LAK on r2SCAN geometries gives a metal with a share of the trapped electrons at interstitial H (charge -1; with two electrons trapped on metals) in amorphous 5:1:3 indium-gallium-zinc oxide (remark: such values missed their lab check, which had only other elements; a learned potential made the glass; most sites may ionize in a larger cell; some sites aren't minima in HSE06; most sites include a lasting rearrangement of the glass; most sites are probably less stable than at charge +1) an average magnitude of C_Q = e²qQ/h for ¹¹⁵In over 21 sites where the species is In of 248 MHz, a smallest absolute ¹¹⁵In quadrupole coupling constant C_Q among 21 sites where the atom is In of 125 MHz, a largest absolute ¹¹⁵In quadrupole coupling constant C_Q among 21 sites where the atom is In of 433 MHz, a 1σ variation over 21 In sites in the unsigned ¹¹⁵In NMR quadrupolar coupling C_Q of 75 MHz, a ¹¹⁵In C_Q magnitude (mean of the 4 sites with 3 O neighbors) of 330 MHz and a ¹¹⁵In C_Q magnitude (mean of the 12 sites with 4 O neighbors) of 236 MHz. r2SCAN meta-GGA gives the nearest metal to an H on metal at interstitial H (charge -1) in amorphous 4:1:1 indium-gallium-zinc oxide (remark: such values missed their lab check, which had only other elements; a learned potential made the glass; some sites aren't minima in HSE06; some sites include a lasting rearrangement of the glass; most sites probably have a lower form) an average magnitude of C_Q = e²qQ/h for ¹¹⁵In over 11 sites where the species is In of 259 MHz, a smallest absolute ¹¹⁵In quadrupole coupling constant C_Q among 11 sites where the atom is In of 167 MHz, a largest absolute ¹¹⁵In quadrupole coupling constant C_Q among 11 sites where the atom is In of 377 MHz, a 1σ variation over 11 In sites in the unsigned ¹¹⁵In NMR quadrupolar coupling C_Q of 64 MHz, a size of the quadrupole coupling C_Q of ¹¹⁵In (mean over the 5 sites where it's bonded to 4 O and 1 H) of 237 MHz and a size of the quadrupole coupling C_Q of ¹¹⁵In (mean over the 6 sites where it's bonded to 5 O and 1 H) of 277 MHz. HSE06 on r2SCAN geometries gives the nearest metal to an H on metal at an O vacancy holding two H (charge 0) in amorphous 1:1:2 indium-gallium-zinc oxide (remark: such values missed their lab check, which had only other elements; a learned potential made the glass; some sites include a lasting rearrangement of the glass) an average magnitude of C_Q = e²qQ/h for ¹¹⁵In over 5 sites where the species is In of 336 MHz, a smallest absolute ¹¹⁵In quadrupole coupling constant C_Q among 5 sites where the atom is In of 202 MHz, a largest absolute ¹¹⁵In quadrupole coupling constant C_Q among 5 sites where the atom is In of 469 MHz and a 1σ variation over 5 In sites in the unsigned ¹¹⁵In NMR quadrupolar coupling C_Q of 98 MHz. HSE06 on r2SCAN geometries predicts that the nearest metal to an H on metal at an O vacancy holding two H (charge 0) in amorphous 10:1:1 indium-gallium-zinc oxide (remark: such values missed their lab check, which had only other elements; a learned potential made the glass) has an average magnitude of C_Q = e²qQ/h for ¹¹⁵In over 7 sites where the species is In of 199 MHz, a smallest absolute ¹¹⁵In quadrupole coupling constant C_Q among 7 sites where the atom is In of 82 MHz, a largest absolute ¹¹⁵In quadrupole coupling constant C_Q among 7 sites where the atom is In of 323 MHz and a 1σ variation over 7 In sites in the unsigned ¹¹⁵In NMR quadrupolar coupling C_Q of 88 MHz. HSE06 on r2SCAN geometries predicts that the nearest metal to an H on metal at interstitial H (charge -1) in amorphous indium gallium oxide with an atomic In:Ga ratio of 3:1 (remark: such values missed their lab check, which had only other elements; a learned potential made the glass; some sites aren't minima in HSE06; some sites include a lasting rearrangement of the glass; most sites probably have a lower form) has an average magnitude of C_Q = e²qQ/h for ¹¹⁵In over 13 sites where the species is In of 243 MHz, a smallest absolute ¹¹⁵In quadrupole coupling constant C_Q among 13 sites where the atom is In of 92 MHz, a largest absolute ¹¹⁵In quadrupole coupling constant C_Q among 13 sites where the atom is In of 560 MHz, a 1σ variation over 13 In sites in the unsigned ¹¹⁵In NMR quadrupolar coupling C_Q of 118 MHz, a size of the quadrupole coupling C_Q of ¹¹⁵In (mean over the 4 sites where it's bonded to 4 O and 1 H) of 344 MHz and a size of the quadrupole coupling C_Q of ¹¹⁵In (mean over the 8 sites where it's bonded to 5 O and 1 H) of 195 MHz. HSE06 on r2SCAN geometries gives the nearest metal to an H on metal at an O vacancy holding one H (charge +1) in a-InGaZnO4 cooled at a rate of 3 × 10¹² K/s (remark: such values missed their lab check, which had only other elements; a learned potential made the glass; some sites include a lasting rearrangement of the glass) an average magnitude of C_Q = e²qQ/h for ¹¹⁵In over 5 sites where the species is In of 236 MHz, a smallest absolute ¹¹⁵In quadrupole coupling constant C_Q among 5 sites where the atom is In of 174 MHz, a largest absolute ¹¹⁵In quadrupole coupling constant C_Q among 5 sites where the atom is In of 364 MHz and a 1σ variation over 5 In sites in the unsigned ¹¹⁵In NMR quadrupolar coupling C_Q of 75 MHz. HSE06 on r2SCAN geometries predicts that a metal with a share of the trapped electrons at an O vacancy (charge 0) in amorphous indium zinc oxide with an atomic In:Zn ratio of 1:1 (remark: such values missed their lab check, which had only other elements; a learned potential made the glass; some sites may ionize in a larger cell; some sites aren't minima in HSE06; some sites include a lasting rearrangement of the glass) has a ¹¹⁵In C_Q magnitude (mean of the 4 sites with 5 O neighbors) of 194 MHz. LAK on r2SCAN geometries predicts that the metal atom (of those within 4 Å) whose 1s level changes most at an O vacancy (charge +2) in amorphous indium zinc oxide with an atomic In:Zn ratio of 5:1 (remark: such values missed their lab check, which had only other elements; a learned potential made the glass; some sites aren't minima in HSE06; some sites include a lasting rearrangement of the glass) has an average magnitude of C_Q = e²qQ/h for ¹¹⁵In over 7 sites where the species is In of 264 MHz, a smallest absolute ¹¹⁵In quadrupole coupling constant C_Q among 7 sites where the atom is In of 142 MHz, a largest absolute ¹¹⁵In quadrupole coupling constant C_Q among 7 sites where the atom is In of 488 MHz and a 1σ variation over 7 In sites in the unsigned ¹¹⁵In NMR quadrupolar coupling C_Q of 109 MHz. HSE06 on r2SCAN geometries gives the nearest metal to an H on metal at an O vacancy holding one H (charge +1) in amorphous 4:2:3 indium-gallium-zinc oxide (remark: such values missed their lab check, which had only other elements; a learned potential made the glass) an average magnitude of C_Q = e²qQ/h for ¹¹⁵In over 7 sites where the species is In of 202 MHz, a smallest absolute ¹¹⁵In quadrupole coupling constant C_Q among 7 sites where the atom is In of 159 MHz, a largest absolute ¹¹⁵In quadrupole coupling constant C_Q among 7 sites where the atom is In of 257 MHz, a 1σ variation over 7 In sites in the unsigned ¹¹⁵In NMR quadrupolar coupling C_Q of 42 MHz, a size of the quadrupole coupling C_Q of ¹¹⁵In (mean over the 4 sites where it's bonded to 4 O and 1 H) of 204 MHz and a size of the quadrupole coupling C_Q of ¹¹⁵In (mean over the 3 sites where it's bonded to 5 O and 1 H) of 200 MHz. HSE06 on r2SCAN geometries gives the nearest metal to an H on metal at an O vacancy holding one H (charge -1; with two electrons trapped on metals) in amorphous 2:1:1 indium-gallium-zinc oxide (remark: such values missed their lab check, which had only other elements; a learned potential made the glass; most sites may ionize in a larger cell; some sites include a lasting rearrangement of the glass; most sites are probably less stable than at charge +1) an average magnitude of C_Q = e²qQ/h for ¹¹⁵In over 4 sites where the species is In of 328 MHz, a smallest absolute ¹¹⁵In quadrupole coupling constant C_Q among 4 sites where the atom is In of 165 MHz, a largest absolute ¹¹⁵In quadrupole coupling constant C_Q among 4 sites where the atom is In of 439 MHz and a 1σ variation over 4 In sites in the unsigned ¹¹⁵In NMR quadrupolar coupling C_Q of 126 MHz. HSE06 on r2SCAN geometries predicts that the nearest metal to an H on metal at interstitial H (charge -1) in amorphous indium zinc oxide with an atomic In:Zn ratio of 2:1 (remark: such values missed their lab check, which had only other elements; a learned potential made the glass; some sites aren't minima in HSE06; most sites probably have a lower form) has an average magnitude of C_Q = e²qQ/h for ¹¹⁵In over 4 sites where the species is In of 296 MHz, a smallest absolute ¹¹⁵In quadrupole coupling constant C_Q among 4 sites where the atom is In of 240 MHz, a largest absolute ¹¹⁵In quadrupole coupling constant C_Q among 4 sites where the atom is In of 397 MHz and a 1σ variation over 4 In sites in the unsigned ¹¹⁵In NMR quadrupolar coupling C_Q of 70 MHz. LAK on r2SCAN geometries predicts that the nearest metal to an H on metal at interstitial H (charge -1) in amorphous indium gallium oxide with an atomic In:Ga ratio of 2:1 (remark: such values missed their lab check, which had only other elements; a learned potential made the glass; some sites include a lasting rearrangement of the glass; most sites probably have a lower form) has an average magnitude of C_Q = e²qQ/h for ¹¹⁵In over 6 sites where the species is In of 222 MHz, a smallest absolute ¹¹⁵In quadrupole coupling constant C_Q among 6 sites where the atom is In of 119 MHz, a largest absolute ¹¹⁵In quadrupole coupling constant C_Q among 6 sites where the atom is In of 386 MHz and a 1σ variation over 6 In sites in the unsigned ¹¹⁵In NMR quadrupolar coupling C_Q of 101 MHz. LAK on r2SCAN geometries gives a metal with a share of the trapped electrons at interstitial H (charge -1; with two electrons trapped on metals) in amorphous In-Ga oxide (In:Ga = 1:1) (remark: such values missed their lab check, which had only other elements; a learned potential made the glass; some sites may ionize in a larger cell; some sites aren't minima in HSE06; most sites include a lasting rearrangement of the glass; most sites are probably less stable than at charge +1) a ¹¹⁵In C_Q magnitude (mean of the 8 sites with 5 O neighbors) of 263 MHz. LAK on r2SCAN geometries gives a metal with a share of the trapped electrons at interstitial H (charge -1; with two electrons trapped on metals) in amorphous 2:2:1 indium-gallium-zinc oxide (remark: such values missed their lab check, which had only other elements; a learned potential made the glass; some sites may ionize in a larger cell; some sites aren't minima in HSE06; some sites include a lasting rearrangement of the glass; most sites are probably less stable than at charge +1) an average magnitude of C_Q = e²qQ/h for ¹¹⁵In over 39 sites where the species is In of 269 MHz, a smallest absolute ¹¹⁵In quadrupole coupling constant C_Q among 39 sites where the atom is In of 106 MHz, a largest absolute ¹¹⁵In quadrupole coupling constant C_Q among 39 sites where the atom is In of 481 MHz, a 1σ variation over 39 In sites in the unsigned ¹¹⁵In NMR quadrupolar coupling C_Q of 83 MHz, a ¹¹⁵In C_Q magnitude (mean of the 10 sites with 3 O neighbors) of 315 MHz and a ¹¹⁵In C_Q magnitude (mean of the 18 sites with 4 O neighbors) of 269 MHz. HSE06 on r2SCAN geometries predicts that a metal with a share of the trapped electrons at an O vacancy holding one H (charge -1; with two electrons trapped on metals) in amorphous 3:2:1 indium-gallium-zinc oxide (remark: such values missed their lab check, which had only other elements; a learned potential made the glass; most sites may ionize in a larger cell; some sites include a lasting rearrangement of the glass; most sites are probably less stable than at charge +1) has an average magnitude of C_Q = e²qQ/h for ¹¹⁵In over 9 sites where the species is In of 284 MHz, a smallest absolute ¹¹⁵In quadrupole coupling constant C_Q among 9 sites where the atom is In of 132 MHz, a largest absolute ¹¹⁵In quadrupole coupling constant C_Q among 9 sites where the atom is In of 449 MHz and a 1σ variation over 9 In sites in the unsigned ¹¹⁵In NMR quadrupolar coupling C_Q of 106 MHz. HSE06 on r2SCAN geometries predicts that the metal atom (of those within 4 Å) whose 1s level changes most at interstitial H (charge +1) in amorphous 5:1:6 indium-gallium-zinc oxide (remark: such values missed their lab check, which had only other elements; a learned potential made the glass; some sites include a lasting rearrangement of the glass) has an average magnitude of C_Q = e²qQ/h for ¹¹⁵In over 8 sites where the species is In of 224 MHz, a smallest absolute ¹¹⁵In quadrupole coupling constant C_Q among 8 sites where the atom is In of 134 MHz, a largest absolute ¹¹⁵In quadrupole coupling constant C_Q among 8 sites where the atom is In of 300 MHz and a 1σ variation over 8 In sites in the unsigned ¹¹⁵In NMR quadrupolar coupling C_Q of 68 MHz. r2SCAN meta-GGA gives the metal atom (of those within 4 Å) whose 1s level changes most at an O vacancy (charge +2) in amorphous 3:1:1 indium-gallium-zinc oxide (remark: such values missed their lab check, which had only other elements; a learned potential made the glass; some sites aren't minima in HSE06; some sites include a lasting rearrangement of the glass) an average magnitude of C_Q = e²qQ/h for ¹¹⁵In over 10 sites where the species is In of 300 MHz, a smallest absolute ¹¹⁵In quadrupole coupling constant C_Q among 10 sites where the atom is In of 117 MHz, a largest absolute ¹¹⁵In quadrupole coupling constant C_Q among 10 sites where the atom is In of 645 MHz, a 1σ variation over 10 In sites in the unsigned ¹¹⁵In NMR quadrupolar coupling C_Q of 147 MHz, a ¹¹⁵In C_Q magnitude (mean of the 3 sites with 4 O neighbors) of 409 MHz and a ¹¹⁵In C_Q magnitude (mean of the 7 sites with 5 O neighbors) of 253 MHz. HSE06 on r2SCAN geometries gives the metal atom (of those within 4 Å) whose 1s level changes most at an O vacancy (charge +2) in amorphous 1:2:1 indium-gallium-zinc oxide (remark: such values missed their lab check, which had only other elements; a learned potential made the glass; some sites include a lasting rearrangement of the glass) an average magnitude of C_Q = e²qQ/h for ¹¹⁵In over 4 sites where the species is In of 238 MHz, a smallest absolute ¹¹⁵In quadrupole coupling constant C_Q among 4 sites where the atom is In of 167 MHz, a largest absolute ¹¹⁵In quadrupole coupling constant C_Q among 4 sites where the atom is In of 332 MHz and a 1σ variation over 4 In sites in the unsigned ¹¹⁵In NMR quadrupolar coupling C_Q of 71 MHz. LAK on r2SCAN geometries predicts that a metal with a share of the trapped electrons at interstitial H (charge -1; with two electrons trapped on metals) in amorphous 2:1:3 indium-gallium-zinc oxide (remark: such values missed their lab check, which had only other elements; a learned potential made the glass; some sites may ionize in a larger cell; most sites include a lasting rearrangement of the glass; most sites are probably less stable than at charge +1) has an average magnitude of C_Q = e²qQ/h for ¹¹⁵In over 6 sites where the species is In of 291 MHz, a smallest absolute ¹¹⁵In quadrupole coupling constant C_Q among 6 sites where the atom is In of 172 MHz, a largest absolute ¹¹⁵In quadrupole coupling constant C_Q among 6 sites where the atom is In of 388 MHz and a 1σ variation over 6 In sites in the unsigned ¹¹⁵In NMR quadrupolar coupling C_Q of 78 MHz. LAK on r2SCAN geometries gives a metal with a share of the trapped electrons at an O vacancy holding one H (charge -1; with two electrons trapped on metals) in amorphous In-Ga-Zn oxide (In:Ga:Zn = 3:1:2) (remark: such values missed their lab check, which had only other elements; a learned potential made the glass; most sites may ionize in a larger cell; some sites include a lasting rearrangement of the glass; most sites are probably less stable than at charge +1) a ¹¹⁵In C_Q magnitude (mean of the 4 sites with 5 O neighbors) of 226 MHz. LAK on r2SCAN geometries gives the nearest metal to an H on metal at interstitial H (charge -1) in amorphous form of In2O3 (remark: such values missed their lab check, which had only other elements; a learned potential made the glass; some sites include a lasting rearrangement of the glass; most sites probably have a lower form) an average magnitude of C_Q = e²qQ/h for ¹¹⁵In over 16 sites where the species is In of 210 MHz, a smallest absolute ¹¹⁵In quadrupole coupling constant C_Q among 16 sites where the atom is In of 78 MHz, a largest absolute ¹¹⁵In quadrupole coupling constant C_Q among 16 sites where the atom is In of 342 MHz, a 1σ variation over 16 In sites in the unsigned ¹¹⁵In NMR quadrupolar coupling C_Q of 74 MHz, a size of the quadrupole coupling C_Q of ¹¹⁵In (mean over the 4 sites where it's bonded to 4 O and 1 H) of 183 MHz and a size of the quadrupole coupling C_Q of ¹¹⁵In (mean over the 11 sites where it's bonded to 5 O and 1 H) of 218 MHz. r2SCAN meta-GGA predicts that a metal with a share of the trapped electrons at interstitial H (charge -1; with two electrons trapped on metals) in amorphous 1:3:6 indium-gallium-zinc oxide (remark: such values missed their lab check, which had only other elements; a learned potential made the glass; some sites may ionize in a larger cell; some sites include a lasting rearrangement of the glass; most sites are probably less stable than at charge +1) has an average magnitude of C_Q = e²qQ/h for ¹¹⁵In over 11 sites where the species is In of 273 MHz, a smallest absolute ¹¹⁵In quadrupole coupling constant C_Q among 11 sites where the atom is In of 82 MHz, a largest absolute ¹¹⁵In quadrupole coupling constant C_Q among 11 sites where the atom is In of 437 MHz and a 1σ variation over 11 In sites in the unsigned ¹¹⁵In NMR quadrupolar coupling C_Q of 108 MHz.